According to optB88-vdW, Sb replacing Fe in Co2FeAl (space group Fm-3m) (1 in 8) (remark: doubtful) has a density of electronic states g(E) within roughly 0.4 eV on either side of the Fermi level of 0.574 states/eV per atom and a spin polarisation in the vicinity of the Fermi level of -25.10 %.
According to PBEsol, ZrTiTe3 (space group P21/m) has a density of electronic states g(E) within roughly 0.2 eV on either side of the Fermi level of 0.706 states/eV per atom.
According to r²SCAN, NaLiTa2Te4 (space group C2/m) has a lattice constant a of 6.560 Å, a b of 3.789 Å, a c of 15.42 Å, a calculated density of 7.816 g/cm3, a nearest-neighbor distance averaged over all atoms of 2.864 Å and an average distance from Ta to its 6 nearest neighbors of 2.810 Å.
According to vdW-DF2, neutral antisite Y on the Mg sublattice in MgY4AuZn2 (space group R-3m) (32-atom cell, from the pure elements) (remark: doubtful: it includes the strain energy of another functional's geometry) has an E_form of 1.56 eV.
At the r2SCAN+SOC level, Ta5As2P3 (space group P-6m2) shows a density of electronic states g(E) within roughly 0.4 eV on either side of the Fermi level of 0.153 states/eV per atom.
According to TM, Cd substituting for Ag in LaAu4AgGa2 (space group R-3m) (1 in 4) has a density of electronic states g(E) within roughly 0.4 eV on either side of the Fermi level of 0.378 states/eV per atom.
According to r2SCAN+rVV10, LaRhNiAl2 (space group P4/nmm) has an enthalpy of formation of -0.73 eV per atom.
According to MVS, TiRuCoAl (space group F-43m) (remark: doubtful) has a density of electronic states g(E) within roughly 0.2 eV on either side of the Fermi level of 0.089 states/eV per atom.
At the optB86b-vdW level, the (010) MgHg2S3 surface (space group Imm2) (18.4 Å film) shows a conduction band minimum below the vacuum level of 5.22 eV.
According to PBEsol, the (110) surface of SnGe2 (space group Imma) (6.0 Å film, hydrogen-capped) has a conduction band minimum below the vacuum level of 3.16 eV.
According to HSE06, In3GaAs3P (space group P4/mmm) has a density of electronic states g(E) within roughly 0.4 eV on either side of the Fermi level of 0.428 states/eV per atom.
At the r2SCAN+D3(BJ) level, neutral antisite Se on the Pt sublattice (site 2 of 3) in Pt5Se8Te2 (space group P-3m1) (45-atom cell) shows a density of electronic states g(E) within roughly 0.4 eV on either side of the Fermi level of 0.271 states/eV per atom.
According to PBEsol, Nb replacing Ge (site 2 of 2) in germanium nitride (Ge3N4) (space group P31c) (1 in 12) has a total spin magnetic moment of the cell of 0.944 Bohr magnetons and a max. atomic spin moment ms of 0.389 Bohr magnetons.
According to LDA, the (100) CsAlTe2 surface (space group I4/mcm) (13.5 Å film) has a conduction band minimum below the vacuum level of 3.29 eV.
At the PBEsol level, the (110) Ni3ZnAl2 surface (space group P4/mmm) (4.1 Å film) shows an E_surf of 1.84 J m⁻².
At the r²SCAN level, P replacing N (site 2 of 3) in Ga6Al2N3As5 (space group P1) (1 in 6) shows a lattice constant a of 3.737 Å, a b of 6.491 Å, a c of 12.33 Å, an average distance from the dopant site to its 4 nearest neighbors of 2.359 Å and a volumetric strain based on volume per atom of 4.322 %.
According to PBEsol, Si11C3 (space group Cm) has a density of electronic states g(E) within roughly 0.4 eV on either side of the Fermi level of 0.192 states/eV per atom.
According to PBEsol, the (10-10) delafossite silver aluminate surface (space group R-3m) (4.2 Å film) has a WF of 5.59 eV.
At the WC level, the (100) LuAgTe2 surface (space group P-421m) (10.3 Å film) (remark: doubtful: it includes the strain energy of another functional's geometry) shows an E_surf of 0.56 J m⁻².
At the PET-OMat-S (machine-learned potential) level, CaYRh2 (space group P4/mmm) (remark: without LO-TO splitting) shows a maximum zone-center phonon frequency (no LO-TO splitting) of 231 cm-1.
At the r²SCAN level, NbRuCu (space group I4mm) shows a lattice constant a of 3.246 Å, a c of 8.278 Å, a calculated density of 9.806 g/cm3, a nearest-neighbor distance averaged over all atoms of 2.667 Å and a smallest interatomic separation of 2.657 Å.
According to AM05, the (10-11) face of yttrium scandate (YScO3) (space group R-3) (18.2 Å film) has an ionization energy of 4.35 eV.
According to PBEsol, MgCu2SnSe4 (space group P-42m) has a C44 of 27.23 GPa and a ν (Hill average) of 0.350.
At the HISS+SOC level, a (001) film of Sr2NF (about 13 Å thick, with H for the outermost F) shows a computed min. direct gap of 2.170 eV.